Simulation summary

AsIr₂SbSe₂ (space group No. 4), uniaxial [001] strain of -0.75% by r²SCAN => lowest optical phonon at the zone centre (negative if imaginary) 109.0 cm⁻¹, mean electronic relative permittivity 15.72, long-wavelength refractive index (mean over directions) 3.965
zinc bismuth tin oxide (ZnBi₂SnO₆) (space group No. 146) by PBEsol => mean electron mass 1.04 electron masses
magnesium indium aluminum oxide (MgInAlO₄) (space group No. 160) by PBEsol => energy of formation -2.50 eV per atom
rhodium germanide (Rh₅Ge₃) (space group No. 65) by PBEsol (remark: without LO-TO splitting) => top optical phonon 303 cm⁻¹
S₂Sc₂Se (space group No. 71) by LDA => hole mass (harmonic mean over directions) 0.293 m_e, shear modulus (Hill average) 38.99 GPa, Young's modulus (Hill average) 96.96 GPa, Poisson's ratio (Hill average) 0.243, longitudinal speed of sound in a polycrystal 5.614 km/s
Mg₂S₂Se₃Zn₃ (space group No. 160) by r2SCAN+rVV10 => theoretical band gap 2.19 eV
magnesium zinc cadmium selenide (Mg₂ZnCdSe₄) (space group No. 8) by WC => mean electron mass 0.13 electron masses
BiAsO₄ (bismuth(III) arsenate) (space group No. 88) by HSE06 => theoretical smallest direct gap 4.573 eV
Pt₂Al intermetallic (space group No. 36), keeping the Ni₂Al lattice by r²SCAN => lowest optical phonon at the zone centre (negative if imaginary) 94.91 cm⁻¹
ScPdSi (space group Pnma) by PET-OMAD-S (machine-learned potential) => volume 16.1 Å³ per atom
BiLu₂O₆P (space group No. 160) by r²SCAN => lowest optical phonon at the zone centre (negative if imaginary) 56.64 cm⁻¹, mean electronic relative permittivity 3.602, long-wavelength refractive index (mean over directions) 1.898, birefringence (extraordinary less ordinary index) -0.030
Ti₂PdAu₃ intermetallic (space group No. 99) by MACE-MPA-0 (machine-learned potential) => shear modulus (Hill average) 65.89 GPa, Young's modulus (Hill average) 174.9 GPa, elastic constant C11 212.8 GPa, elastic constant C12 161.1 GPa, elastic constant C13 121.1 GPa, elastic constant C33 287.9 GPa
zeta-C₃V₄ by PBEsol => resistivity at 300 K 29.5 μΩ cm
Cu₄Sn intermetallic (space group No. 87), +1.6% (001) biaxial strain by optB88-vdW (remark: doubtful) => energy relative to the unstrained cell 1.609 meV/atom
As₂GaIn₂N (space group No. 156) by HSE06 => elastic constant C33 165.0 GPa, elastic constant C44 29.65 GPa, Poisson's ratio (Hill average) 0.306, Vickers hardness (empirical estimate) 5.178 GPa, longitudinal speed of sound in a polycrystal 4.577 km/s, transverse speed of sound in a polycrystal 2.421 km/s
strontium tin oxide (Sr₃SnO₄) (space group No. 38) by LDA (remark: without LO-TO splitting) => top optical phonon 403 cm⁻¹
rubidium lithium hafnium fluoride (RbLiHfF₆) (space group No. 149) by HSE06 => theoretical smallest direct gap 9.482 eV
Mg₅S₄Te (space group No. 119), +1.5% (001) biaxial strain by LAK => theoretical band gap 2.65 eV
Sc4Ag4Al3In (space group Imm2) by HSE06 => density of states within about 0.4 eV of the Fermi level 0.514 states/eV per atom, highest zone-centre vibration of the computed cell 310.1 cm⁻¹, energy of mixing from ScAgIn and ScAgAl in the P-6m2 structure 3.400 meV/atom
alpha-AlF3 (space group R-3c) by WC => theoretical band gap 7.87 eV [measured: band gap = 11.0 eV (approximate value)]
BaSrHf3Se8 (space group Cm) by PBEsol => volume 28.9 Å³ per atom
CaCu₂Sn intermetallic (space group No. 166), keeping the CaPd₂Sn lattice by LDA (VWN)+SOC (remark: doubtful) => mean Fermi velocity 7.708 10⁵ m/s
AlP (space group P42/mnm), on the lattice of AlAs by r²SCAN (remark: without LO-TO splitting) => top optical phonon 402 cm⁻¹
Li5HF4 (space group R-3m), +2% biaxial strain in the (0001) plane by r²SCAN => theoretical band gap 5.92 eV
LaAlTa2O8 (space group Imm2) by r²SCAN => volume 13.2 Å³ per atom
B4N2PAs (space group P3m1), +2.25% shear strain between [11-20] and [0001] by GFN1-xTB (tight binding) => energy relative to the unstrained cell 1.956 meV/atom, shear stress 2.968 GPa
Ba4Ge3O10 (space group I4/mmm), +1.5% uniaxial strain along [110] by LC-ωPBE => theoretical smallest direct gap 7.562 eV, energy relative to the unstrained cell 2.486 meV/atom, uniaxial stress, positive in tension 4.073 GPa
Rb₄SeTe (space group No. 123) by SevenNet-0 (machine-learned potential) => energy of formation -1.04 eV per atom
GeSi₇Sn₂ (space group No. 160) by SOGGA (remark: doubtful: it includes the strain energy of another functional's geometry) => energy of formation 0.11 eV per atom
lithium indium gallium telluride (Li₂InGaTe₄) (space group No. 82) by SCAN+rVV10 => volume 31.0 Å³ per atom
CaNi₃Al₂ intermetallic (space group No. 191), 4 GPa by r²SCAN (remark: without LO-TO splitting) => top optical phonon 412 cm⁻¹
YPtAu₂ intermetallic (space group No. 123) by r²SCAN => density 14.81 g/cm³, mean distance to the nearest neighbour 2.941 Å, lattice constant a 4.160 Å, lattice constant c 4.392 Å, mean distance from the Pt site to its 12 nearest neighbours 2.997 Å